r²SCAN predicts that Ag2MgHfO4 (Pbcn) has a magnetic moment of 0.00 μB/atom.
r²SCAN+rVV10 predicts that Bi$_2$ZrO$_5$ (bismuth zirconium oxide) (Pnma) has a crystal density of 8.48 g/cm³ and a cohesive energy (E$_{coh}$) of 5.38 eV atom⁻¹.
r²SCAN+rVV10 gives PdSe$_3$Si (C2/m) an average volume per atom of 23.9 Å³ per atom.
MS2 gives the Sc-Hf-Pt compound ScHfPt$_6$ (R$\bar{3}$m) a computed electronic band gap of 0.00 eV.